| Crystal | Space group | Case | lab value | Theory | Calculated E_g [eV] |
|---|---|---|---|---|---|
| tetragonal CuAg₄Zn₄ | I4/mmm, no. 139 | lattice parameters set to AuAg₄Zn₄ values | - | r2SCAN | 0.00 |
| rhombohedral Sc₃AlSe₃S₃ | R3, no. 146 | - | - | MS0 | 1.77 |
| orthorhombic Ru₄NiCu₃Al₈ | Amm2, no. 38 | (010) plane strained biaxially by +0.5% | - | WC | 0.00 |
| Ti4CoCu3 | I4mm | +1.6% biaxial strain in the (001) plane | - | PBEsol | 0.00 |
| Pb2Hg3SnS6 | P3m1 | on the lattice of Pb2Cd3SnS6 | - | r2SCAN | 0.00 |
| trigonal TiPt₂Si₆ | P-3m1, no. 164 | - | - | HSE12s | 0.00 |
| tetragonal Sc₄FeAl₃ | P4/mmm, no. 123 | (001) plane strained biaxially by +0.8% | - | OFR2 | 0.00 |
| hexagonal PbS | P6₃mc, no. 186 | - | PbS (NaCl type, Fm-3m): band gap 0.42 eV (300 K, direct) | OFR2 | 0.43 |
| Ga3BiTe2 | I4/mmm | - | - | HSE06 | 0.00 |
| triclinic ZrTa₃Pt₂Ge₄ | P1, no. 1 | P1 configuration, 44% heteroatomic pairs | - | PBEsol | 0.00 |
| orthorhombic K₂SI₃Br₃ | Fmm2, no. 42 | (001) plane strained biaxially by +0.8% | - | M06-2X | 3.51 |
| FeSi-type CoSi | - | - | - | LDA | 0.00 |
| In3Ga2N3Sb2 | Imm2 | - | - | HSE06 | 0.00 |
| BaRhAsO6 | P-31c | - | - | PBEsol+DMFT | 0.26 |
| monoclinic C₆Cl₆ | P2₁/c, no. 14 | - | - | B3PW91 | 5.03 |
| monoclinic RbNaCdTe₂ | C2, no. 5 | - | - | HSE06 | 1.82 |
| hexagonal ZnSnSSe | P6₃mc, no. 186 | (0001) plane strained biaxially by -0.5% | - | revM11 | 5.26 |
| Ge2S3H2 | R-3 | at 6 GPa | - | HSE06+D3 | 2.92 |
| CaAgAsS4 | I-4 | - | - | PBEsol | 1.51 |
| cubic ordered Cd₀.₂₅Hg₀.₇₅S | P-43m, no. 215 | - | - | HSE06 | 0.78 |
| rhombohedral CdHg₃S₂Te₂ | R3m, no. 160 | uniaxial strain ε = -2% along [1-100] | - | MS-PBEl | 0.00 |
| tetragonal KCuC₂ | P4/mmm, no. 123 | - | - | MGGAC | 1.97 |
| triclinic In₄AlP₃SbAs | P1, no. 1 | - | - | r²SCANh | 0.99 |
| Ca2Ag2Bi2Se3S3 | Pm | - | - | optB88-vdW | 1.34 |
| monoclinic BiInSb₂Te₆ | C2, no. 5 | C2 configuration, 58% heteroatomic pairs | - | HSE06 | 0.00 |
| TaNbS | P4mm | - | - | N12-SX | 0.00 |
| monoclinic Ca₂Si₃O₈ | C2/m, no. 12 | (001) plane strained biaxially by -1% | - | B3PW91 | 6.70 |
| cubic Mn₇Fe | Fm-3m, no. 225 | - | - | MS-PBEl | 0.00 |
| tetragonal BaAgPO₄ | I-4, no. 82 | - | - | mBJ | 4.68 |
| monoclinic Os₃Pd₄ | C2/m, no. 12 | - | - | HSE06 | 0.00 |
| trigonal Zn₄S₂SeTe | P3m1, no. 156 | +2% uniaxial deformation along [0001], cell otherwise fixed | - | HSE06@PBE | 0.95 |
| rhombohedral Tl₄MnHfF₁₂ | R-3m, no. 166 | at a pressure of 6 GPa | - | vdW-DF-cx | 1.50 |